formula  symmetry  method  remark  result  experimental value
cubic Cr16Nb7La  P-43m  r²SCAN  -  bulk elastic modulus 59 GPa  -
(22-3) monoclinic Hf7PdO16 surface  Cc  r²SCAN  may be polar  specific surface energy 1.53 J m⁻²  -
rhombohedral Ta16S31  R3m  r²SCAN  -  largest atom-resolved magnetic moment 0.21 Bohr magnetons; magnetization 0.00 T; magnitude of the spin polarisation P at the Fermi energy 0.00 %; energy gain of the FM state over the most stable alternative spin configuration -6 meV per magnetic atom  -
tetragonal titanium(IV) oxide (TiO2)  I4/mmm  r2SCAN+U  -  calculated electronic band gap 2.24 eV  TiO2 (phase not stated): band gap = 3.2 eV (pure)
rhombohedral Al3YC3  R-3m  r²SCAN  -  formation energy -0.38 eV/atom  -
rhombohedral Tl3RbCl2F2  R-3m  DD-RSH-CAM with spin-orbit coupling  -  calculated electronic band gap 3.97 eV  -
hexagonal Mn5Si3C  P6_3/mcm  r²SCAN  -  V/N 11.3 Å^3/atom  -
(11-22) hexagonal WB2S4 surface  P-6  r2SCAN+rVV10  may be polar  specific surface energy 1.17 J m⁻²  -